Ge₂SiS₆ (Ibam, #72) was studied in r2SCAN, where its electron effective mass m* equals 0.77 mₑ.
Ca2HgO2Br2 (C2/m) was studied in r2SCAN, where its electron effective mass m* equals 0.56 mₑ.
Within r2SCAN+rVV10, BiSe2 (C2/m) is found to have an electron effective mass m* of 0.25 mₑ.
FrAgAu₂S₂ (C2/m, #12) was studied in r2SCAN+rVV10, where its electron effective mass m* equals 0.35 mₑ.
Ca3Sn2S7 (P63) was studied in r2SCAN+rVV10, where its electron effective mass m* equals 4.10 mₑ.
TmCuW2O8 (P2/c) was studied in r2SCAN, where its electron effective mass m* equals 3.20 mₑ.
Within r2SCAN, aeschynite-type CaTa₂O₆ is found to have an electron effective mass m* of 1.50 mₑ.
Cu2CrSe4 (I-42m) was studied in r2SCAN+rVV10, where its electron effective mass m* equals 1.80 mₑ.
LaCuSe2 (P2/m) was studied in r2SCAN+rVV10, where its electron effective mass m* equals 0.54 mₑ.
Within r2SCAN+rVV10, Cs₂GeI₂Br₄ (I4/mmm, #139) is found to have an electron effective mass m* of 0.32 mₑ.
CuHfNS (R-3m) was studied in r2SCAN, where its electron effective mass m* equals 0.88 mₑ.
Within r2SCAN, Li10ZnP4S16 (P1) is found to have an electron effective mass m* of 1.20 mₑ.